Q: What does hybrid DFT (HSE06) give for a hafnium-for-aluminum substitution (Hf(Al)) in alpha-Al2O3 (space group #167) (remark: a charge may not be stable; a further charge may be stable; this method missed its lab check)?
A: The lowest stable charge state q is -3 e.

Q: What does DD-RSH-CAM give for an iridium-for-tungsten substitution (Ir(W)) in 2H-WSe2 (space group #194) (remark: a charge may not be stable; a further charge may be stable)?
A: The lowest stable charge state q is -1 e.

Task: estimate the r²SCAN with HSE06 band edges result for C on Ti's site in rhombohedral BaTiO3 (space group R3m) (remark: a further charge may be stable).
Answer: lowest stable charge state q 0.00 e

Task: estimate the r²SCAN with HSE06 band edges result for a chromium-for-yttrium substitution (Cr(Y)) in YAl3N4 (space group #8) (an ordered alloy) (remark: this method missed its lab check).
Answer: lowest stable charge state q -1 e

Q: What does DD-RSH-CAM give for a chlorine-for-sulfur substitution (Cl(S)) in tungstenite (WS2) (space group #194) (remark: a charge may not be stable; this method missed its lab check)?
A: The lowest stable charge state q is -1 e.

Q: What does DD-RSH-CAM give for a ruthenium-for-zinc substitution (Ru(Zn)) in zinc-blende ZnTe?
A: The lowest stable charge state q is -1 e.

Task: estimate the DD-RSH-CAM result for B on O's site in cubic Y2O3 (space group Ia-3) (remark: the carriers may be the host's own; a charge may not be stable; a further charge may be stable).
Answer: lowest stable charge state q -3 e

Task: estimate the hybrid DFT (HSE06) result for a magnesium-for-zirconium substitution (Mg(Zr)) in ordered Hf0.5Zr0.5O2 (space group #2) (an ordered alloy).
Answer: lowest stable charge state q -2 e

Q: What does r²SCAN+rVV10 with HSE06 band edges give for an arsenic-for-indium substitution (As(In)) in zinc-blende InSb (remark: this method missed its lab check)?
A: The lowest stable charge state q is 0.00 e.

Task: estimate the DD-RSH-CAM result for a cobalt-for-aluminum substitution (Co(Al)) in ordered Sc0.125Al0.875N (space group #8) (an ordered alloy, on the 2a site with 4 N neighbours at a mean 1.91 Å) (remark: this method missed its lab check).
Answer: lowest stable charge state q -1 e

Q: What does r²SCAN with HSE06 band edges give for interstitial Ar in rutile TiO2 (space group P42/mnm) (remark: the carriers may be the host's own; a lower state may be missing)?
A: The lowest stable charge state q is 0.00 e.

Task: estimate the hybrid DFT (HSE06) result for a tin-for-carbon substitution (Sn(C)) in 4H-SiC (on the 2b site with 4 Si neighbours at a mean 1.88 Å).
Answer: lowest stable charge state q 0.00 e

Q: What does r²SCAN with HSE06 band edges give for an yttrium-for-lanthanum substitution (Y(La)) in hexagonal La2O3?
A: The lowest stable charge state q is 0.00 e.

Q: What does DD-RSH-CAM give for an interstitial chromium atom (Cr(i)) in cubic diamond (C) (remark: a lower state may be missing; a charge may not be stable; this method missed its lab check)?
A: The lowest stable charge state q is -2 e.

Task: estimate the r²SCAN+rVV10 with HSE06 band edges result for a nickel-for-cadmium substitution (Ni(Cd)) in wurtzite CdS (space group #186) (remark: a charge may not be stable; this method missed its lab check).
Answer: lowest stable charge state q -1 e

Task: estimate the r²SCAN with HSE06 band edges result for a nitrogen-for-germanium substitution (N(Ge)) in ordered Ge0.25Si0.75 (space group #115) (an ordered alloy) (remark: a charge may not be stable; this method missed its lab check).
Answer: lowest stable charge state q -1 e

Q: What does hybrid DFT (HSE06) give for a bromine-for-nitrogen substitution (Br(N)) in α-Si3N4 (on the 6c site with 3 Si neighbours at a mean 1.73 Å) (remark: a charge may not be stable; a further charge may be stable; the carriers may be the host's own)?
A: The lowest stable charge state q is -4 e.

Task: estimate the r²SCAN with HSE06 band edges result for interstitial Mn in wurtzite GaN (space group P63mc) (remark: a lower state may be missing).
Answer: lowest stable charge state q 0.00 e

Task: estimate the DD-RSH-CAM result for a sodium-for-molybdenum substitution (Na(Mo)) in 2H-MoSe2 (remark: a charge may not be stable; a further charge may be stable).
Answer: lowest stable charge state q -2 e

Q: What does r²SCAN+rVV10 with HSE06 band edges give for a cerium-for-molybdenum substitution (Ce(Mo)) in 2H-MoS2 (space group #194) (remark: not checked against measurements)?
A: The lowest stable charge state q is -2 e.

Q: What does hybrid DFT (HSE06) give for a molybdenum-for-magnesium substitution (Mo(Mg)) in rutile MgF2 (remark: a charge may not be stable; a further charge may be stable)?
A: The lowest stable charge state q is -2 e.

Task: estimate the DD-RSH-CAM result for an interstitial phosphorus atom (P(i)) in 1T-HfS2 (remark: a lower state may be missing; a further charge may be stable; this method missed its lab check).
Answer: lowest stable charge state q -1 e

Q: What does hybrid DFT (HSE06) give for an interstitial fluorine atom (F(i)) in wurtzite InN (space group #186) (remark: a lower state may be missing; this method missed its lab check)?
A: The lowest stable charge state q is -1 e.

Task: estimate the hybrid DFT (HSE06) result for a zirconium-for-aluminum substitution (Zr(Al)) in alpha-AlF3 (space group #167) (remark: a charge may not be stable; this method missed its lab check).
Answer: lowest stable charge state q -2 e